Computed values

Be4ZnTe5 in No. 119 was studied in HSE06, where its calculated smallest direct gap equals 2.615 eV and its hole mass (harmonic mean over directions) equals 0.303 m_e. Ag2PbSiO4 in I-4 was studied in GW (G0W0@PBEsol), where its calculated smallest direct gap equals 2.410 eV.